Relaxed structures from a DFT study of interstitial C near the interface of nitrided SiO2 on the polar faces of 4H-SiC

They can include metastable forms and reference structures, such as a clean host or a free molecule. Learned potentials proposed many of the starting structures, and made any amorphous part.

A periodic cell (C84H3N13O62Si122, charge +2), relaxed in r2SCAN:
284
Lattice="11.0972 0 0 -0.4268 11.089 0 -0.4669 -0.38 26.8402" pbc="T T T"
C 7.978 0.717 0.551
C 2.019 2.075 0.732
C 3.278 7.291 0.686
C 0.208 7.953 0.681
C 10.124 2.952 0.802
C 6.331 6.522 0.754
N 4.998 1.387 0.93
C 1.209 5.065 0.868
N 8.372 8.797 0.891
N 5.4 9.578 0.869
N 2.445 10.262 0.95
N 10.537 10.982 0.902
N 7.087 3.616 0.976
N 4.186 4.291 0.978
N 9.243 5.833 1.01
Si 7.099 10.022 1.245
Si 9.721 1.149 1.304
Si 5.024 7.869 1.277
Si 1.99 8.57 1.332
Si 10.041 9.303 1.29
Si 1.57 0.338 1.358
Si 6.674 1.911 1.35
Si 3.75 2.596 1.363
Si 0.756 3.341 1.43
Si 8.77 4.143 1.427
Si 5.834 4.782 1.434
Si 2.937 5.517 1.426
Si 8.045 7.087 1.4
Si 4.135 10.771 1.359
Si -0.164 6.254 1.463
C 9.68 1.139 3.213
C 6.705 1.862 3.246
C 4.987 7.777 3.195
C 1.991 8.5 3.227
C 10.123 9.242 3.209
C 7.124 10.034 3.183
C 1.574 0.383 3.253
C 3.709 2.597 3.264
C 0.74 3.34 3.299
C 8.825 4.093 3.299
C 5.85 4.832 3.304
C 2.877 5.568 3.297
C -0.125 6.292 3.317
C 7.973 7.062 3.279
C 4.138 10.739 3.252
Si 8.83 10.496 3.841
Si 6.271 0.148 3.877
Si 3.282 0.877 3.892
Si 0.293 1.612 3.883
Si 8.4 2.36 3.887
Si 5.42 3.095 3.899
Si 2.447 3.834 3.913
Si 10.54 4.566 3.92
Si 7.55 5.333 3.919
Si 4.577 6.068 3.903
Si 1.585 6.79 3.906
Si 9.684 7.544 3.902
Si 6.694 8.306 3.857
Si 3.706 9.016 3.864
Si 0.715 9.749 3.872
C 6.273 0.137 5.781
C 3.288 0.872 5.789
C 0.297 1.605 5.777
C 8.409 2.35 5.782
C 5.43 3.093 5.79
C 2.445 3.834 5.798
C 10.545 4.568 5.801
C 7.553 5.324 5.802
C 4.577 6.064 5.793
C 1.584 6.79 5.798
C 9.684 7.536 5.791
C 6.69 8.283 5.768
C 3.708 9.004 5.772
C 0.724 9.734 5.773
C 8.833 10.478 5.75
Si 1.581 0.369 6.396
Si 9.688 1.107 6.39
Si 6.705 1.857 6.414
Si 3.727 2.598 6.41
Si 0.735 3.333 6.404
Si 8.831 4.081 6.403
Si 5.85 4.821 6.419
Si 2.875 5.561 6.413
Si -0.13 6.3 6.407
Si 7.976 7.046 6.414
Si 4.993 7.781 6.416
Si 2.007 8.509 6.421
Si 10.114 9.254 6.408
Si 7.126 9.995 6.403
Si 4.141 10.727 6.412
C 1.581 0.361 8.279
C 9.685 1.1 8.271
C 6.703 1.86 8.306
C 3.731 2.601 8.291
C 0.733 3.334 8.286
C 8.823 4.086 8.277
C 5.844 4.819 8.309
C 2.876 5.561 8.293
C -0.136 6.306 8.285
C 7.976 7.043 8.308
C 4.989 7.777 8.309
C 2.003 8.509 8.321
C 10.116 9.257 8.303
C 7.124 9.993 8.3
C 4.137 10.725 8.311
Si -0.119 -0.111 8.934
Si 7.984 0.623 8.936
Si 4.997 1.361 8.943
Si 2.035 2.074 8.888
Si 10.092 2.831 8.864
Si 7.129 3.587 8.936
Si 1.165 5.09 8.888
Si 9.267 5.799 8.929
Si 6.269 6.541 8.943
Si 8.409 8.767 8.939
Si 4.144 4.323 8.951
Si 3.288 7.275 8.959
Si 0.291 8.017 8.951
Si 5.42 9.49 8.95
Si 2.431 10.23 8.957
C 2.046 2.062 10.75
C 10.084 2.83 10.712
C 1.166 5.101 10.748
C -0.111 -0.101 10.839
C 7.985 0.628 10.834
C 4.99 1.362 10.837
C 7.135 3.593 10.829
C 9.271 5.796 10.828
C 6.268 6.539 10.836
C 8.41 8.774 10.833
C 4.142 4.324 10.859
C 3.279 7.266 10.867
C 0.278 8.013 10.859
C 5.413 9.481 10.851
C 2.423 10.225 10.867
Si 0.726 3.333 11.153
Si 9.704 1.141 11.443
Si 8.862 4.06 11.437
Si 7.98 7.041 11.432
Si 1.586 0.393 11.507
Si 6.695 1.872 11.452
Si 3.7 2.599 11.474
Si 5.857 4.818 11.485
Si 2.838 5.539 11.502
Si -0.121 6.271 11.484
Si 4.982 7.749 11.504
Si 1.98 8.493 11.493
Si 10.111 9.278 11.477
Si 7.116 9.998 11.468
Si 4.137 10.725 11.474
C 0.742 3.313 12.877
C 9.726 1.163 13.34
C 6.684 1.878 13.318
C 8.905 4.037 13.347
C 7.988 7.037 13.289
C 3.688 2.605 13.379
C 5.899 4.822 13.395
C 2.822 5.498 13.442
C -0.118 6.234 13.431
C 4.97 7.717 13.425
C 1.972 8.477 13.377
C 10.108 9.298 13.387
C 7.113 10.001 13.358
C 4.138 10.708 13.362
C 1.593 0.411 13.489
Si 0.355 1.831 13.907
Si 8.404 2.354 13.936
Si 2.209 3.729 13.907
Si -0.374 4.371 13.903
Si 7.656 5.31 13.919
Si 9.668 7.548 13.918
Si 3.686 8.981 13.945
Si 6.254 0.157 13.968
Si 3.333 0.883 14.022
Si 5.418 3.122 14.009
Si 6.702 8.252 13.986
Si 8.803 10.552 13.961
Si 4.55 5.958 14.072
Si 1.563 6.734 14.105
Si 0.717 9.744 14.053
C 0.729 3.292 15.201
O 7.953 5.389 15.531
H 6.73 8.232 15.466
O 3.634 0.962 15.644
O 8.388 2.199 15.575
N 9.511 7.68 15.62
O 3.492 8.951 15.569
O 8.57 10.761 15.603
N 6.3 0.412 15.709
O 4.545 5.679 15.707
N 5.369 3.103 15.765
N 0.735 9.439 15.8
N 1.622 6.826 15.891
Si 7.915 0.771 16.222
Si 5.05 1.466 16.317
H 0.708 3.27 16.289
Si 2.143 8.463 16.321
Si 8.995 6.24 16.427
Si -0.629 8.723 16.576
O 10.394 5.423 16.716
Si 4.995 4.494 16.754
Si 0.605 6.282 17.216
O 6.094 5.17 17.743
O -0.017 7.734 17.727
O 7.91 0.893 17.802
O 3.879 3.923 17.824
O 8.252 6.655 17.761
O 4.898 1.522 17.931
O 2.549 8.495 17.855
O 8.161 9.287 17.892
C 9.339 9.499 17.925
Si 6.881 6.331 18.547
O 1.161 5.707 18.637
O 6.015 7.691 18.699
O 0.36 0.444 18.783
Si 3.966 2.591 18.763
O 2.488 1.959 18.943
Si 7.598 0.475 19.331
Si 2.508 8.849 19.422
O 6.063 10.373 19.418
Si 9.98 10.496 19.45
O 2.175 10.422 19.544
Si 1.756 0.702 19.599
Si 5.593 8.837 19.771
O 9.045 0.06 19.926
O 7.431 5.817 19.966
O 4 8.709 19.999
O 7.306 1.841 20.135
O 10.142 6.236 20.148
Si 0.682 6.393 20.072
O 1.424 7.859 20.125
O 4.564 2.832 20.231
Si 8.799 5.546 20.792
O -0.436 9.813 20.757
O 8.909 3.92 20.93
O 1.358 0.911 21.17
O 6.277 8.44 21.174
Si 7.855 2.761 21.371
O 1.204 5.654 21.416
Si 5.082 2.657 21.752
O 6.488 3.448 21.927
Si 0.208 10.753 21.945
O 5.412 1.118 22.164
O 8.569 6.2 22.242
O 7.679 10.385 22.185
O 8.555 1.843 22.513
Si 6.63 9.216 22.534
O 3.925 3.146 22.754
O 10.545 0.187 22.877
O 1.277 9.966 22.859
Si 8.961 0.364 23.033
Si 1.289 5.804 23.019
O 5.33 9.861 23.238
Si 5.283 0.279 23.541
Si 7.719 6.631 23.524
O 2.343 6.952 23.451
O 7.297 8.175 23.53
O 1.805 4.407 23.613
O 6.401 5.703 23.68
O -0.11 6.169 23.732
O 3.732 0.253 23.919
Si 3.165 3.681 24.061
Si 2.06 10.384 24.219
O 8.6 0.029 24.594
O 4.591 7.322 24.716
O 6.13 0.915 24.789
O 4.197 4.685 24.799
Si 5.296 5.862 24.833
O 8.628 6.541 24.842
Si 2.997 7.539 24.795
O 2.591 9.072 24.974
O 2.643 2.549 25.094
Si 10.124 6.066 25.093
O 1.517 0.138 25.188
O -0.057 2.167 25.22
O 8.264 2.397 25.358
Si 7.587 0.898 25.52
O 9.999 4.485 25.468
Si 1.418 1.671 25.698
Si 9.734 2.928 25.82
O 2.522 6.703 26.125
O -0.279 7.166 26.121
O 6.131 5.867 26.217
H 0.787 4.685 26.618

A periodic cell (C84H3N13O62Si122, charge +1, net moment 1 μB), relaxed in r2SCAN:
284
Lattice="11.0972 0 0 -0.4268 11.089 0 -0.4669 -0.38 26.8402" pbc="T T T"
C 7.975 0.688 0.54
C 2.011 2.056 0.704
C 3.263 7.285 0.729
C 0.193 7.942 0.678
C 10.109 2.939 0.792
C 6.314 6.515 0.802
N 4.994 1.374 0.92
C 1.2 5.054 0.862
N 8.361 8.779 0.888
N 5.392 9.559 0.875
N 2.437 10.246 0.945
N 10.532 10.967 0.895
N 7.08 3.608 0.976
N 4.182 4.284 0.979
N 9.235 5.82 1.005
Si 9.717 1.13 1.31
Si 5.009 7.854 1.31
Si 1.978 8.551 1.35
Si 10.034 9.284 1.295
Si 7.091 9.998 1.263
Si 1.565 0.321 1.364
Si 6.67 1.899 1.351
Si 3.747 2.585 1.364
Si 0.747 3.33 1.423
Si 8.761 4.134 1.439
Si 2.929 5.508 1.441
Si 8.037 7.073 1.417
Si 4.127 10.755 1.369
Si 5.828 4.771 1.462
Si -0.172 6.246 1.467
C 9.675 1.131 3.212
C 6.703 1.852 3.242
C 4.981 7.772 3.216
C 1.98 8.498 3.24
C 10.118 9.236 3.209
C 7.121 10.024 3.189
C 1.569 0.377 3.251
C 3.704 2.587 3.259
C 0.736 3.331 3.289
C 8.823 4.086 3.302
C 5.846 4.822 3.318
C 2.872 5.56 3.303
C -0.127 6.287 3.316
C 7.972 7.054 3.287
C 4.134 10.731 3.254
Si 8.831 10.484 3.847
Si 6.27 0.137 3.881
Si 3.279 0.867 3.895
Si 0.292 1.603 3.886
Si 8.4 2.35 3.892
Si 5.419 3.083 3.905
Si 2.445 3.824 3.916
Si 10.54 4.56 3.924
Si 7.55 5.325 3.93
Si 4.574 6.059 3.916
Si 1.582 6.785 3.914
Si 9.683 7.537 3.91
Si 6.692 8.295 3.869
Si 3.7 9.006 3.875
Si 0.712 9.738 3.879
C 6.276 0.135 5.783
C 3.288 0.872 5.789
C 0.298 1.606 5.777
C 8.412 2.349 5.785
C 5.431 3.09 5.792
C 2.446 3.832 5.798
C 10.548 4.569 5.803
C 7.557 5.323 5.809
C 4.578 6.061 5.801
C 1.586 6.79 5.803
C 9.687 7.536 5.796
C 6.694 8.281 5.776
C 3.708 9.003 5.78
C 0.723 9.736 5.777
C 8.835 10.478 5.755
Si 1.58 0.37 6.399
Si 9.69 1.108 6.393
Si 6.708 1.857 6.416
Si 3.727 2.599 6.412
Si 0.735 3.334 6.407
Si 8.834 4.083 6.408
Si 5.852 4.822 6.424
Si 2.875 5.561 6.418
Si -0.129 6.303 6.413
Si 7.979 7.049 6.422
Si 4.994 7.783 6.421
Si 2.005 8.513 6.424
Si 10.116 9.257 6.413
Si 7.129 9.997 6.407
Si 4.141 10.729 6.413
C 1.588 0.366 8.28
C 9.696 1.103 8.275
C 6.714 1.862 8.306
C 3.738 2.605 8.29
C 0.742 3.338 8.289
C 8.835 4.09 8.283
C 5.854 4.823 8.313
C 2.883 5.563 8.298
C -0.128 6.311 8.291
C 7.987 7.046 8.317
C 4.999 7.778 8.315
C 2.01 8.513 8.324
C 10.123 9.259 8.31
C 7.134 9.994 8.304
C 4.146 10.729 8.31
Si -0.11 -0.108 8.936
Si 7.994 0.628 8.933
Si 5.005 1.369 8.934
Si 2.041 2.08 8.885
Si 10.101 2.837 8.864
Si 7.138 3.593 8.934
Si 4.152 4.329 8.948
Si 1.168 5.097 8.89
Si 9.275 5.808 8.935
Si 6.281 6.548 8.948
Si 8.418 8.772 8.946
Si 5.428 9.498 8.946
Si 3.294 7.282 8.956
Si 0.298 8.023 8.955
Si 2.438 10.239 8.951
C 2.056 2.07 10.747
C 10.101 2.835 10.714
C -0.097 -0.102 10.848
C 8.001 0.633 10.834
C 5.006 1.373 10.829
C 7.152 3.6 10.83
C 1.175 5.111 10.754
C 9.286 5.807 10.842
C 8.424 8.778 10.848
C 5.428 9.49 10.85
C 4.162 4.333 10.862
C 6.291 6.549 10.85
C 3.292 7.277 10.866
C 0.292 8.022 10.871
C 2.439 10.237 10.865
Si 0.745 3.337 11.149
Si 9.724 1.143 11.434
Si 6.713 1.874 11.436
Si 8.882 4.066 11.427
Si 1.603 0.398 11.499
Si 3.716 2.603 11.457
Si 5.885 4.825 11.483
Si 2.856 5.546 11.483
Si -0.105 6.282 11.497
Si 8.005 7.048 11.457
Si 5.001 7.758 11.491
Si 2 8.507 11.486
Si 10.126 9.276 11.491
Si 7.132 10.003 11.464
Si 4.158 10.738 11.457
C 0.756 3.33 12.874
C 9.746 1.17 13.334
C 6.704 1.887 13.308
C 8.931 4.053 13.336
C 8.019 7.056 13.339
C 4.164 10.733 13.348
C 3.703 2.614 13.369
C 5.934 4.837 13.412
C 2.841 5.512 13.419
C 4.986 7.733 13.417
C 1.989 8.511 13.376
C 10.117 9.302 13.419
C 7.128 10.012 13.36
C 1.608 0.421 13.497
C -0.099 6.261 13.474
Si 0.378 1.841 13.898
Si 8.43 2.369 13.901
Si 2.233 3.741 13.886
Si -0.348 4.381 13.896
Si 7.71 5.32 13.947
Si 3.714 9.011 13.911
Si 6.28 0.17 13.96
Si 3.352 0.893 14.01
Si 5.437 3.125 13.974
Si 4.565 5.973 14.034
Si 9.694 7.569 14.006
Si 6.714 8.266 13.989
Si 8.822 10.561 13.959
Si 1.611 6.767 14.073
Si 0.719 9.759 14.07
C 0.757 3.293 15.195
O 8.416 2.233 15.541
H 6.723 8.256 15.472
O 3.54 9.041 15.541
O 3.658 0.961 15.643
O 8.125 5.381 15.557
O 8.585 10.762 15.601
N 6.339 0.431 15.72
N 5.369 3.096 15.734
O 4.519 5.69 15.675
N 9.563 7.698 15.757
N 0.727 9.46 15.831
N 1.749 6.9 15.857
Si 7.968 0.805 16.188
Si 5.072 1.468 16.303
H 0.74 3.263 16.284
Si 2.182 8.569 16.271
Si 9.161 6.189 16.494
Si 4.992 4.489 16.667
Si -0.578 8.744 16.74
O -0.498 5.415 16.788
Si 0.828 6.306 17.171
O 6.166 5.158 17.564
O 8.057 1.016 17.761
O 3.945 3.98 17.829
O 0.138 7.675 17.793
O 2.584 8.728 17.808
O 4.917 1.551 17.928
O 8.438 6.391 17.922
O 9.74 9.607 17.885
Si 6.913 6.249 18.436
O 1.632 5.818 18.541
O 6.257 7.72 18.488
O 0.597 0.455 18.658
Si 4.051 2.659 18.769
O 2.557 2.118 19.053
Si 7.853 0.472 19.247
O 6.41 10.313 19.219
Si 10.181 10.46 19.181
Si 2.801 9.076 19.342
Si 1.867 0.791 19.605
Si 5.884 8.839 19.596
O 2.451 10.614 19.63
O 9.303 0.054 19.8
O 4.307 8.857 19.788
C -0.586 6.291 19.9
Si 1.244 6.558 19.949
O 7.005 5.682 19.968
O 7.406 1.708 20.177
O 4.705 2.919 20.222
O 1.931 7.979 20.178
O 9.444 6.567 20.393
O -0.247 9.743 20.514
O 8.816 3.889 20.844
Si 8.231 5.381 20.922
O 6.49 8.386 21.025
O 1.323 0.92 21.139
Si 7.91 2.628 21.401
O 1.272 5.767 21.366
Si 5.116 2.665 21.762
Si 0.249 10.656 21.799
O 6.577 3.366 21.983
O 5.388 1.11 22.127
O 7.645 10.401 22.147
O 8.269 5.949 22.379
Si 6.635 9.179 22.423
O 8.716 1.797 22.518
O 1.34 9.931 22.745
O 10.556 -0.054 22.761
O 3.971 3.198 22.751
Si 9.021 0.275 23.024
Si 1.239 5.816 23.009
O 5.26 9.786 23.007
Si 5.282 0.196 23.461
O 1.746 4.372 23.482
O 2.271 6.943 23.5
O 7.237 8.156 23.486
O -0.202 6.132 23.67
Si 7.55 6.598 23.656
O 6.221 5.701 23.756
O 3.747 0.209 23.893
Si 3.099 3.679 24.021
Si 2.031 10.38 24.151
O 8.679 -0.029 24.586
O 6.193 0.745 24.698
O 4.026 4.722 24.831
O 4.505 7.36 24.771
Si 2.908 7.554 24.849
Si 5.138 5.875 24.923
O 8.561 6.545 24.881
O 2.585 2.529 25.019
O 2.498 9.084 24.964
O 1.467 0.146 25.078
Si 10.071 6.05 25.091
O -0.095 2.155 25.196
O 8.243 2.332 25.331
O 9.936 4.462 25.422
Si 7.615 0.812 25.506
Si 1.379 1.65 25.673
Si 9.695 2.903 25.816
O -0.31 7.136 26.095
O 6.042 5.848 26.245
O 2.451 6.715 26.158
H 0.781 4.686 26.612

A periodic cell (C84H3N13O62Si122, charge +2), relaxed in HSE06:
284
Lattice="11.0972 0 0 -0.4268 11.089 0 -0.4669 -0.38 26.8402" pbc="T T T"
C 8 0.669 0.579
C 2.041 2.053 0.71
C 3.289 7.296 0.732
C 0.198 7.931 0.697
C 10.127 2.922 0.818
C 6.324 6.517 0.806
N 5.013 1.368 0.941
C 1.213 5.052 0.877
N 8.375 8.772 0.913
N 5.408 9.553 0.9
N 10.55 10.959 0.917
N 7.099 3.6 0.987
N 4.198 4.278 0.995
N 9.249 5.815 1.018
N 2.452 10.238 0.957
Si 9.739 1.116 1.349
Si 5.024 7.854 1.348
Si 10.046 9.277 1.325
Si 7.106 9.986 1.301
Si 1.583 0.313 1.382
Si 6.686 1.893 1.375
Si 3.769 2.581 1.389
Si 0.769 3.324 1.441
Si 2.946 5.509 1.449
Si 8.048 7.067 1.437
Si 1.989 8.545 1.366
Si 4.142 10.749 1.394
Si 8.776 4.128 1.46
Si 5.845 4.766 1.475
Si -0.161 6.24 1.495
C 9.688 1.125 3.237
C 4.991 7.771 3.24
C 10.127 9.232 3.229
C 7.131 10.019 3.213
C 1.582 0.376 3.264
C 6.715 1.849 3.259
C 3.715 2.586 3.275
C 0.75 3.328 3.303
C 8.835 4.082 3.318
C 5.858 4.821 3.329
C 2.884 5.561 3.31
C -0.119 6.282 3.337
C 7.98 7.049 3.302
C 1.989 8.494 3.252
C 4.143 10.728 3.272
Si 6.279 0.134 3.9
Si 3.289 0.866 3.911
Si 0.305 1.6 3.903
Si 8.41 2.347 3.909
Si 5.43 3.082 3.918
Si 2.457 3.825 3.928
Si 10.551 4.555 3.939
Si 7.56 5.322 3.945
Si 4.583 6.057 3.931
Si 1.592 6.783 3.929
Si 9.691 7.533 3.927
Si 6.701 8.291 3.891
Si 3.707 9.004 3.893
Si 0.722 9.736 3.894
Si 8.841 10.479 3.869
C 6.279 0.135 5.795
C 3.292 0.872 5.8
C 0.304 1.606 5.789
C 8.416 2.349 5.797
C 5.436 3.09 5.801
C 2.451 3.834 5.807
C 10.552 4.567 5.814
C 7.56 5.322 5.819
C 4.582 6.061 5.811
C 1.59 6.79 5.813
C 9.69 7.535 5.808
C 6.698 8.279 5.79
C 3.711 9.003 5.792
C 0.728 9.735 5.787
C 8.839 10.476 5.769
Si 1.584 0.369 6.407
Si 9.694 1.108 6.402
Si 6.711 1.858 6.425
Si 3.73 2.6 6.419
Si 0.74 3.335 6.417
Si 8.837 4.083 6.417
Si 5.854 4.822 6.433
Si 2.878 5.562 6.427
Si -0.125 6.303 6.421
Si 7.982 7.048 6.432
Si 4.996 7.782 6.432
Si 2.008 8.512 6.435
Si 10.12 9.256 6.424
Si 7.132 9.997 6.418
Si 4.143 10.729 6.423
C 1.587 0.366 8.286
C 9.695 1.105 8.28
C 6.711 1.865 8.312
C 3.736 2.608 8.296
C 0.741 3.342 8.297
C 8.832 4.093 8.288
C 5.851 4.825 8.32
C 2.881 5.566 8.306
C -0.13 6.313 8.297
C 7.985 7.047 8.324
C 4.996 7.78 8.322
C 2.007 8.514 8.332
C 10.121 9.26 8.317
C 7.131 9.996 8.31
C 4.143 10.73 8.317
Si -0.113 -0.105 8.938
Si 7.991 0.631 8.933
Si 5.001 1.371 8.935
Si 2.038 2.082 8.884
Si 10.098 2.84 8.864
Si 7.135 3.596 8.936
Si 1.167 5.102 8.895
Si 9.273 5.811 8.939
Si 8.415 8.774 8.947
Si 5.424 9.499 8.948
Si 4.148 4.332 8.953
Si 6.277 6.55 8.952
Si 3.291 7.284 8.962
Si 0.295 8.025 8.96
Si 2.434 10.239 8.956
C 2.047 2.074 10.743
C 10.091 2.84 10.712
C -0.107 -0.098 10.846
C 7.993 0.638 10.83
C 4.996 1.376 10.828
C 7.144 3.605 10.83
C 1.168 5.119 10.759
C 9.279 5.813 10.845
C 8.415 8.783 10.845
C 5.418 9.493 10.85
C 4.152 4.338 10.866
C 6.282 6.553 10.852
C 3.283 7.28 10.872
C 0.283 8.025 10.875
C 2.429 10.238 10.868
Si 0.736 3.342 11.136
Si 9.714 1.149 11.425
Si 6.704 1.878 11.424
Si 3.704 2.605 11.449
Si 8.874 4.072 11.423
Si 1.593 0.403 11.492
Si 5.876 4.83 11.478
Si 2.847 5.551 11.49
Si -0.114 6.287 11.501
Si 7.996 7.054 11.45
Si 4.992 7.763 11.49
Si 1.99 8.509 11.486
Si 10.114 9.281 11.482
Si 7.122 10.008 11.454
Si 4.146 10.74 11.451
C 0.743 3.34 12.861
C 9.733 1.179 13.324
C 6.689 1.892 13.296
C 8.92 4.063 13.333
C 8.003 7.066 13.331
C 7.112 10.021 13.348
C 4.146 10.734 13.344
C 3.684 2.617 13.357
C 5.922 4.841 13.405
C 2.828 5.518 13.438
C 4.972 7.74 13.417
C 1.973 8.512 13.385
C 10.098 9.308 13.409
C 1.59 0.429 13.482
C -0.116 6.268 13.486
Si 6.262 0.176 13.939
Si 0.362 1.85 13.879
Si 8.415 2.377 13.882
Si 5.417 3.126 13.946
Si 2.215 3.743 13.876
Si -0.361 4.385 13.887
Si 7.696 5.331 13.933
Si 3.699 9.014 13.914
Si 8.803 10.571 13.938
Si 3.333 0.897 13.994
Si 4.561 5.981 14.031
Si 9.672 7.58 14.001
Si 6.701 8.278 13.976
Si 0.699 9.77 14.043
Si 1.591 6.77 14.087
C 0.739 3.296 15.175
O 8.394 2.243 15.523
O 8.099 5.414 15.547
H 6.713 8.277 15.459
O 3.515 9.036 15.548
O 3.633 0.956 15.63
O 8.563 10.77 15.583
N 6.316 0.437 15.703
N 5.331 3.088 15.704
O 4.549 5.71 15.681
N 9.52 7.73 15.764
N 0.693 9.485 15.803
N 1.708 6.92 15.899
Si 7.944 0.815 16.148
Si 5.045 1.471 16.272
H 0.72 3.263 16.262
Si 2.138 8.598 16.252
Si 9.124 6.211 16.491
Si 5.005 4.481 16.632
Si -0.618 8.804 16.707
O 10.562 5.438 16.765
Si 0.735 6.36 17.186
O 6.238 5.02 17.531
O 8.028 1.027 17.729
O 3.951 4.03 17.824
O 0.055 7.736 17.797
O 2.467 8.818 17.805
O 4.892 1.576 17.905
O 9.777 9.721 17.872
O 8.451 6.342 17.96
Si 6.942 6.089 18.457
O 6.195 7.51 18.533
O 0.664 0.572 18.644
Si 4.077 2.708 18.744
O 1.371 5.86 18.659
O 2.597 2.215 19.13
O 6.659 10.089 19.088
Si 10.246 10.585 19.142
Si 7.896 0.371 19.161
Si 2.827 9.174 19.299
Si 5.916 8.735 19.531
Si 1.902 0.88 19.635
O 4.361 9.007 19.615
O 2.469 10.691 19.666
O 9.377 0.196 19.768
O 6.993 5.46 19.961
Si 1.228 6.695 20.023
C 10.45 7.302 20.063
O 7.284 1.474 20.183
O 4.784 2.96 20.195
O 2.048 8.037 20.197
O 9.377 7.517 20.261
O -0.192 9.847 20.482
O 8.828 3.623 20.821
O 6.381 8.315 21.012
O 1.333 1.002 21.16
Si 7.714 4.762 21.169
Si 7.978 2.326 21.332
O 1.1 5.891 21.389
Si 5.135 2.747 21.735
O 6.71 3.472 21.805
Si 0.3 10.721 21.805
O 7.857 10.133 22.123
O 5.593 1.296 22.238
O 8.241 5.793 22.25
Si 6.663 9.085 22.391
O 8.604 1.577 22.567
O 4.042 3.316 22.725
O 1.403 9.975 22.711
O 10.619 -0.047 22.804
Si 1.209 5.85 23.034
O 5.393 9.89 22.959
Si 9.059 0.084 23.076
O 1.792 4.404 23.39
O 7.162 7.987 23.422
Si 5.377 0.258 23.486
O 2.223 6.988 23.513
Si 7.572 6.458 23.587
O -0.21 6.098 23.728
O 3.811 0.272 23.758
O 6.263 5.534 23.768
Si 3.109 3.716 24.006
Si 2.126 10.421 24.105
O 8.645 -0.18 24.613
O 4.544 7.31 24.61
O 6.214 0.727 24.782
O 8.571 6.475 24.811
Si 2.969 7.582 24.816
O 4.02 4.724 24.856
Si 5.164 5.847 24.911
O 2.664 9.14 24.887
O 2.59 2.546 24.962
O 1.572 0.158 25.06
Si 10.065 6.007 25.143
O -0.055 2.129 25.214
O 8.32 2.232 25.321
O 9.937 4.419 25.453
Si 7.656 0.744 25.56
Si 1.427 1.649 25.68
Si 9.733 2.857 25.849
O -0.342 7.113 26.133
O 6.022 5.901 26.249
O 2.534 6.797 26.156
H 0.783 4.682 26.628
